{"formula": "amorphous phase of InGaZnO4 (3 K/ps quench)", "case": "O atom (bonded to 1 In, 1 Ga and 1 Zn; 2.36 Å from the defect) at an O vacancy holding one H (charge -1; as H on metal; the missing O was bonded to 2 Ga and 1 Zn; nearest metals Ga at 1.6 Å, Zn at 1.7 Å, Ga at 2.1 Å, Ga at 3.1 Å and Zn at 3.5 Å)", "xc": "LAK on r²SCAN geometries", "remark": "such values missed their lab check; a learned potential made the glass; it may ionize in a larger cell; metals trap two of the electrons, and in HSE06 such forms are almost never as stable as charge +1; the sign means little, as η is near 1", "¹⁷O QCC (C_Q) [MHz]": -4.13}